- TiN/Al0.67Sc0.33N/TiN stack in short circuit ((0001)-oriented wurtzite film, Ti-terminated (111) electrodes), 8 cation planes thick, ordered alloy with zigzag chains of the rarer cation, rock-salt TiN strained to fit the film, abrupt single-domain model, polarized from bottom to top, with one N vacancy in the layer of cation plane 3 from the bottom, one per 55 Å², neutral cell, planes counted from the interface that the polarization points away from: r²SCAN+rVV10 (remark: not checked against measurements; the electrode is strained by up to 5.6%) local density of states at the Fermi energy in cation plane 7 0.0055 per eV per cation, local density of states at the Fermi energy in cation plane 8 0.019 per eV per cation